Calculated properties

4H-SiC in P63mc, Mg on Si's site next to a vacancy of Si, 4H polytype, charge +1, spin 3/2, on the quasi-cubic site of Si and the quasi-cubic site of Si, about C1 symmetry, nucleus: C with 3 Si at 1.85 to 1.87 Å and 1 Mg at 2.20 Å, 3.06 Å from the atom with the most spin; PBEsol on HSE06 geometries (remark: a state with opposed spins is lower; the ground state is unsure); isotropic ¹³C hyperfine coupling constant 12.3 MHz; dipolar ¹³C hyperfine coupling constant T (A∥ = a_iso + 2T) 11.8 MHz; Voronoi atomic spin population ρ 0.397 electrons